Computed values

Crystal; Space group; System; Theory; Result
V12Li5O30; C2/m, no. 12; species: H2 H2O O2; r²SCAN; "energy release (−ΔE) on reactive uptake of H2 1.56 eV per molecule; gravimetric H2 uptake in the first step 0.21 %; energy release (−ΔE) on reactive uptake of H2O 0.64 eV per molecule; gravimetric H2O uptake in the first step 0.00 %; energy release (−ΔE) on reactive uptake of O2 2.43 eV per molecule; gravimetric O2 uptake in the first step 3.3 %"
pyrochlore Ir2La2O7; -; species: H2 La2O3; r²SCAN; "energy release (−ΔE) on reactive uptake of H2 2.04 eV per molecule; gravimetric H2 uptake in the first step 0.20 %; energy given off on taking up solid La2O3 0.35 eV per formula unit of La₂O₃; gravimetric La2O3 uptake in the first step 51.4 %"